With r2SCAN, we obtain for tetragonal Ba₃Sn₂O₇ in I4/mmm a calculated density of 6.81 g/cm3, a ΔE vs. competing phases of -1 meV per atom and a crystal binding energy relative to isolated atoms of 5.23 eV per atom.